Q: What does RPBE on r²SCAN geometries give for Sn on Ru's site in amorphous Ru50Ta50 (mean over sites) (remark: not checked against measurements; a learned potential made the glass; only 1 site gave a value; sites were chosen for an easy hop of the host's atom)?
A: The binding energy to a neighbouring Ru vacancy (positive if they attract) is 0.34 eV and the barrier to hop into a neighbouring Ru vacancy is 0.66 eV.

Q: What does PBEsol on r²SCAN geometries give for Sn on Ru's site in amorphous Ru37Ta37N26 (mean over sites) (remark: not checked against measurements; a learned potential made the glass; only 1 site gave a value; sites were chosen for an easy hop of the host's atom)?
A: The binding energy to a neighbouring Ru vacancy (positive if they attract) is -0.26 eV.

Task: estimate the DFT (r2SCAN) result for silver in place of an ruthenium atom in amorphous Ru37Ta37N26 (averaged over the different sites) (remark: not checked against measurements; a learned potential made the glass; only 1 site gave a value; sites were chosen for an easy hop of the host's atom).
Answer: binding energy to a neighbouring Ru vacancy (positive if they attract) -0.06 eV